First-principles data

| crystal | symmetry | system | functional | remark | result |
|---|---|---|---|---|---|
| a free-standing (001) film of 2 cation layers cut from tetragonal (P42/nmc) Hf0.5Zr0.5O2 | - | indexed on a 3.6 × 3.6 × 5.2 Å cell, Hf and Zr in alternate planes, bare, held to its symmetry | one-shot HSE06 on r²SCAN+rVV10 orbitals and geometries | not checked against measurements; keeps its phase only while its symmetry is held | surface energy (mean of both faces) 1.18 J/m²; energy with respect to the bulk monoclinic (P21/c) phase 1069.0 meV per cation |
| unsupported (111) nanosheet comprising 5 cationic layers of m-HfO₂ (P21/c) | - | with 1 H2O taken up on each face per 49 Å² cell | PBEsol on r²SCAN+rVV10 geometries | the same calculation in r2SCAN+rVV10 missed its lab check | surface energy (mean of both faces, relative to the crystal and free H2O at 0 K) 0.83 J/m²; reaction energy per H₂O taken up by the bare film (negative if exothermic) -1.723 eV |
| unsupported (100) nanosheet comprising 6 cationic layers of m-ZrO₂ (P21/c) | - | with 3 H2O taken up on each face per 28 Å² cell | PBEsol on r²SCAN+rVV10 geometries | the same calculation in r2SCAN+rVV10 missed its lab check | surface energy (mean of both faces, relative to the crystal and free H2O at 0 K) -0.49 J/m²; reaction energy per H₂O taken up by the bare film (negative if exothermic) -1.203 eV |
| wolfram | Im3̄m, no. 229 | (6 5 1̄) face, unreconstructed, vicinal to (110) | RPBE on rescaled PBEsol geometries | not checked against measurements | surface energy 3.26 J/m² |